When BaTe$_2$O$_6$ (space group Cmcm, orthorhombic) (at 600 kelvin) is calculated with DFT (r2SCAN), the median heat-carrier speed in the least thermally conductive direction is 2.0 km s⁻¹ and the median relaxation time τ of the heat carriers in the most thermally resistive direction is 3.3 ps.

When Sr3PtGa10O20 (space group C2/m) is calculated with DFT (r2SCAN), the static dielectric constant ε$_0$ is 14.